Simulation summary

Within DFT-PBEsol, Cd2SeTe (space group R-3m) (+1.2% biaxial strain in the (0001) plane) is found to have a lattice parameter a of 4.139 Å, a c of 20.19 Å, a density of 7.176 g/cm³, a mean distance to the closest neighbouring atom of 2.890 Å, a shortest center-to-vertex distance in the Te coordination polyhedron of 2.991 Å and a distance from Te to its farthest first-shell neighbor of 2.991 Å.

Within DFT-PBE, SnGe2STe2 (space group #8) (under uniaxial strain of +2% in the [010] direction) is found to have a lattice parameter a of 7.652 Å, a b lattice parameter of 4.289 Å, a c of 10.19 Å, a density of 5.476 g/cm³, a mean distance to the closest neighbouring atom of 2.721 Å and a shortest center-to-vertex distance in the Sn coordination polyhedron of 2.777 Å.

IrPdSi2 (space group #31) (biaxially strained by +1.5% in the (001) plane) was studied in DFT-r2SCAN, where its lattice parameter a equals 3.562 Å, its b lattice parameter equals 5.530 Å, its c equals 5.993 Å, its density equals 9.982 g/cm³, its mean distance to the closest neighbouring atom equals 2.402 Å and its shortest center-to-vertex distance in the Ir coordination polyhedron equals 2.414 Å.

Within rev-vdW-DF2, GeBi2Sb2Te7 (space group #156) (biaxially strained by -2.4% in the (0001) plane) is found to have a lattice parameter a of 4.243 Å, a c of 24.45 Å, a density of 7.088 g/cm³, a mean distance to the closest neighbouring atom of 3.030 Å, a shortest center-to-vertex distance in the Te coordination polyhedron of 2.982 Å and a distance from Te to its farthest first-shell neighbor of 3.257 Å.

Within DFT-PBEsol, CsCl-type potassium iodide is found to have a lattice parameter a of 4.232 Å, a density of 3.638 g/cm³, a mean distance to the closest neighbouring atom of 3.665 Å, a shortest center-to-vertex distance in the I coordination polyhedron of 3.665 Å and a distance from I to its farthest first-shell neighbor of 3.665 Å. In the lab, KI (B1, Fm-3m) shows a density of 3.13 g/cm³.

Within DFT-r2SCAN, ZrTi3Si3Ge (space group #6) (biaxially strained by +1.2% in the (001) plane) is found to have a lattice parameter a of 5.184 Å, a b lattice parameter of 3.700 Å, a c of 7.172 Å, a density of 5.068 g/cm³, a mean distance to the closest neighbouring atom of 2.539 Å and a shortest center-to-vertex distance in the Ti coordination polyhedron of 2.567 Å.

Within DFT-PBEsol, Li4C2PN3 (space group #38) (under uniaxial strain of -1.2% in the [001] direction) is found to have a lattice parameter a of 5.720 Å, a b lattice parameter of 5.663 Å, a c of 8.860 Å, a density of 1.444 g/cm³, a mean distance to the closest neighbouring atom of 1.605 Å and a shortest center-to-vertex distance in the C coordination polyhedron of 1.218 Å.

Within PBE+U, Sn5ZrCr4O15 (space group #35) is found to have a lattice parameter a of 5.497 Å, a b lattice parameter of 27.18 Å and a c of 4.447 Å.

TiMoC2 (space group #166) (under 9 GPa) was studied in DFT-PBE, where its lattice parameter a equals 3.030 Å, its c equals 15.00 Å, its density equals 7.011 g/cm³, its mean distance to the closest neighbouring atom equals 2.144 Å and its mean distance between the titanium site and the 6 closest atoms equals 2.138 Å.

AgAuO (space group Cmme) (+2.4% uniaxial strain along [100]) was studied in DFT-PBEsol, where its lattice parameter a equals 6.510 Å, its b lattice parameter equals 7.567 Å, its c equals 4.179 Å, its density equals 10.35 g/cm³, its mean distance to the closest neighbouring atom equals 2.034 Å and its shortest center-to-vertex distance in the Au coordination polyhedron equals 1.997 Å.

Within DFT-PBEsol, TaWRu2 (space group #47) is found to have a lattice parameter a of 2.891 Å, a b lattice parameter of 3.625 Å, a c of 5.743 Å, a density of 15.64 g/cm³, a mean distance to the closest neighbouring atom of 2.720 Å and a shortest center-to-vertex distance in the Ta coordination polyhedron of 2.741 Å.

Be8Mn4Pd (space group #139) was studied in DFT-PBE, where its lattice parameter a equals 7.606 Å and its c equals 4.562 Å.

PbAl2ZrO6 (space group P4/mmm) was studied in DFT-PBEsol, where its lattice parameter a equals 3.693 Å, its c equals 7.468 Å, its density equals 7.310 g/cm³, its mean distance to the closest neighbouring atom equals 1.989 Å, its shortest center-to-vertex distance in the Pb coordination polyhedron equals 2.612 Å and its distance from Pb to its farthest first-shell neighbor equals 2.825 Å.

NbV (space group #65) was studied in DFT-PBE, where its lattice parameter a equals 3.209 Å, its b lattice parameter equals 4.637 Å, its c equals 4.273 Å, its density equals 7.513 g/cm³, its mean distance to the closest neighbouring atom equals 2.672 Å and its shortest center-to-vertex distance in the Nb coordination polyhedron equals 2.672 Å.

Within DFT-PBE, Ba4PbSn5O15 (space group #123) is found to have a lattice parameter a of 4.177 Å, a c of 20.87 Å, a density of 7.251 g/cm³, a mean distance to the closest neighbouring atom of 2.257 Å, a shortest center-to-vertex distance in the Sn coordination polyhedron of 2.049 Å and a distance from Sn to its farthest first-shell neighbor of 2.098 Å.

Pb2HfSnO6 (space group Pmm2) (-2% biaxial strain in the (010) plane) was studied in DFT-r2SCAN, where its lattice parameter a equals 4.033 Å, its b lattice parameter equals 5.879 Å, its c equals 5.752 Å, its density equals 9.833 g/cm³, its mean distance to the closest neighbouring atom equals 2.097 Å and its shortest center-to-vertex distance in the Hf coordination polyhedron equals 2.014 Å.